Computed values

HSE06 hybrid DFT run on monoclinic hafnium dioxide (space group P21/c, #14), fluorine–tin complex (FO–SnHf), charge 0, spin 1/2, on the O site with 3 Hf at a mean 2.08 Å, about C1 symmetry, nucleus: O with 2 Hf at 2.01 to 2.10 Å and 1 Sn at 2.05 Å, 2.05 Å from the atom with the most spin (remark: this charge is never the stable one) finished: ¹⁷O A_iso = -71.6 MHz, electron–nuclear dipolar coupling constant T for ¹⁷O (A∥ = A_iso + 2T) = -11.4 MHz, quadrupolar coupling constant χ of oxygen-17 = -2.29 MHz, nuclear quadrupole coupling asymmetry η = 0.41, N↑ − N↓ in the atom's Voronoi cell = 0.073 electrons, s contribution to the site's PAW-sphere spin magnetisation = 0.008 electrons